When GaIrSc(10-10) (space group P-62m) (6.1-Å-thick slab) is calculated with r²SCAN, the average nearest-neighbor distance is 2.573 Å, the z_max − z_min of the slab's atomic positions is 4.460 Å and the shortest interatomic distance is 2.509 Å. When the (001) face of ZnO (zinc oxide) (space group Pnma) (5.2-Å-thick slab) is calculated with r²SCAN, the γ_surf is 0.5 J/m^2. We ran MVS on La2OS2 (space group Cmc2_1) (remark: doubtful) and found that its direction-averaged hole mass mh (harmonic mean) is 1.399 m_0. When a Cl atom occupying a S lattice site (site 4 of 4) in Zn2MgS2Se (space group P3m1) (1-in-16 replacement) is calculated with GGA-PBEsol, the computed max. energy gap near EF is 1.466 eV and the computed gap between the highest occupied and lowest unoccupied levels is 0.000 eV. We ran HSE on a Cl atom occupying a S lattice site in InSc2S (space group R-3m) (1-in-7 replacement) and found that its DOS within ~0.4 eV of EF is 0.370 states/eV per atom. We ran GGA-PBEsol on an Ag atom occupying a Mg lattice site (site 2 of 2) in Mg4CaBa5 (space group P4/mmm) (1-in-16 replacement) and found that its energy of substitution is -0.1 eV. When AlGa2ScN4 (space group Ama2) is calculated with MACE-MPA-0 (machine-learned potential), the VRH shear modulus G is 79.11 GPa, the Young's modulus E in the Hill approximation is 203.5 GPa, the frequency of the highest optical mode at Γ in the computed cell is 660.4 cm-1, the Poisson's ratio (Voigt–Reuss–Hill average) is 0.286, the longitudinal sound speed in the polycrystalline material is 7.557 km s⁻¹ and the isotropic aggregate VS is 4.137 km s⁻¹. When Ga2Au8Sc(001) (space group C2/m) (13.0-Å-thick slab) is calculated with GGA-PBEsol, the γ_surf is 0.9 J/m^2. We ran HSE on Pt2MnZr(100) (space group I4/mmm) (10.0-Å-thick slab) (remark: doubtful: it includes the strain energy of another functional's geometry) and found that its γ_surf is 1.7 J/m^2. We ran r2SCAN+rVV10 on PbGeSn2Se3Te (space group Amm2) and found that its electron effective mass is 0.25 m_0. When the neutral Ga vacancy (5-fold site) in Ga3Pt4Sr2As (space group C222) (30-atom host supercell) is calculated with r²SCAN, the DOS within ~0.4 eV of EF is 0.335 states/eV per atom. We ran r²SCAN on Ag3Rh3Co6Al4 (space group Cm) and found that its magnetic moment is 0.7 Bohr magnetons per atom.